Computed values

Task: estimate the r2SCAN result for Mn2CuIn [F-43m].
Answer: volume 15.5 Å³/atom

Q: What does r2SCAN+U+rVV10 give for Bi2NiHfO6 [R3]?
A: The largest atomic moment is 1.71 μB, the magnetisation is 0.00 T and the lead of parallel spins over the best other order is -1 meV per magnetic atom.

Task: estimate the r2SCAN+rVV10 result for Ag3ScZrTe5 [P-1].
Answer: magnetic moment 0.00 μB/atom

Task: estimate the r2SCAN result for SrPrEuNbO6 [P-1] (remark: 4f moments left out).
Answer: largest atomic moment 6.61 μB, magnetisation 0.00 T and lead of parallel spins over the best other order -2 meV per magnetic atom

Task: estimate the r2SCAN+D4 result for TeSe2 [P-3m1] (orbitals: Se Te).
Answer: calculated excess of a free layer's least direct gap over its band gap 0.55 eV, depth of a free layer's highest filled level below the vacuum's 5.73 eV, step in the vacuum level across a free layer 0.00 eV, calculated excess of a free layer's band gap over the crystal's 0.47 eV and net moment of a free layer 0 μB per nm²

Task: estimate the r2SCAN fit to orders result for Li2GeIrO6 [Pnn2] (transition: Néel).
Answer: mean-field Néel temperature by the fit to orders 296 K, Curie-Weiss temperature by the fit to orders -359 K, magnon bandwidth by the fit to orders 53 meV and magnon speed by the fit to orders 35.3 km/s

Q: What does r2SCAN give for V3BO [Cmcm]?
A: The calculated band gap is 0.00 eV.

Q: What does r2SCAN give for Co2Sn2Ge [Cmcm]?
A: The volume is 18.0 Å³/atom.

Q: What does a learned potential, on a structure that the potential relaxed and DFT didn't give for MoSiC2 [P63mc]?
A: The volume by a learned potential, on a structure that it relaxed and DFT didn't is 10.24 Å³ per atom, the formation energy by a learned potential, on a structure that it relaxed and DFT didn't is 0.136 eV per atom and the energy above rivals by a learned potential, on a structure that it relaxed and DFT didn't is 401 meV per atom.

Q: What does r2SCAN+rVV10 give for H4Si5C2O8 [I-4]?
A: The bulk modulus is 11 GPa.

Q: What does r2SCAN+rVV10 give for SnVO3F [Pmn21]?
A: The formation energy is -2.45 eV/atom.

Q: What does r2SCAN give for SrCoMnN2 [Cmcm]?
A: The formation energy is -0.56 eV/atom.

Task: estimate the r2SCAN result for Zr3O [R-3m].
Answer: magnetic moment 0.00 μB/atom

Q: What does r2SCAN give for the (3-2-11) facet of La2Pd12Si7 [P-3]?
A: The work function is 4.21 eV.

Q: What does r2SCAN+rVV10 give for Ni4Bi2S [P63/mmc]?
A: The magnetic moment is 0.00 μB/atom.

Task: estimate the r2SCAN result for 6H-BaRuO3.
Answer: density 7.07 g/cm³, energy above competing phases -27 meV/atom, cohesive energy 5.40 eV/atom and states at Fermi level 0.24 per eV per atom

Task: estimate the r2SCAN+U result for SrLa2CoO6 [C2/m].
Answer: density 6.01 g/cm³, energy above competing phases 136 meV/atom and states at Fermi level 0.04 per eV per atom

Task: estimate the r2SCAN+rVV10 result for GdBi3O6 [R-3m].
Answer: density 9.21 g/cm³, energy above competing phases 185 meV/atom and cohesive energy 4.69 eV/atom

Q: What does G0W0@HSE06 with spin-orbit coupling give for wurtzite HgSe [P63mc] (start: HSE06)?
A: The margin of the class by G0W0 is 0.04 eV and the inversion energy by G0W0 (negative if inverted) is -0.27 eV.

Task: estimate the r2SCAN result for CuWO3 [P-62m].
Answer: formation energy -1.59 eV/atom

Q: What does r2SCAN+rVV10 give for NiGaSbS4 [Pm]?
A: The magnetic moment is 0.00 μB/atom.

Task: estimate the r2SCAN result for ScSbF6 [Pna21].
Answer: magnetic moment 0.00 μB/atom

Q: What does r2SCAN give for CuGe2O5 [P2/m]?
A: The volume is 9.7 Å³/atom.

Q: What does r2SCAN give for ZnGeSiO5 [C2/c]?
A: The magnetic moment is 0.00 μB/atom.